{"compound": "AlBAs2", "space_group": "No. 115", "method": "TPSS", "computed smallest direct gap [eV]": 0.755}